First-principles data

1. YRhP in I41md: r2SCAN ε″ (interband, 3 eV) 7.2, ε″ (interband, 5 eV) 7.8
2. Y4MgAg5 in P4/mmm: r2SCAN ε″ (interband, 3 eV) 6.1, ε″ (interband, 5 eV) 4.7